r2SCAN+rVV10 run on (101) surface of α-cristobalite SiO2 with a single-silanol density of 4.9 nm⁻², O atom (in C6H15HfO3; bonded to C and Hf; one of 3 alike) of the adsorbed product of the step O-H* + Hf(OEt)4 → O-Hf(OEt)3* + EtOH, θ = 0.61 nm⁻² (remark: the product may have lower forms) finished: O–C bond length = 1.41 Å, O–Hf bond length = 1.90 Å, vertical distance above the highest heavy atom of the adsorbate-free surface = 2.5 Å
r2SCAN+rVV10 run on Si(100)-(2×1), with one H on each dimer atom, O atom (in C13H17HfO; bonded to C and Hf) of the adsorbed product of the step Si-H* + Hf(MeCp)2Me(OMe) → Si-Hf(MeCp)2(OMe)* + CH4, coverage 0.85 per nm² (remark: the product may have lower forms) finished: O–C bond length = 1.39 Å, O–Hf bond length = 1.92 Å, vertical distance above the highest heavy atom of the adsorbate-free surface = 3.2 Å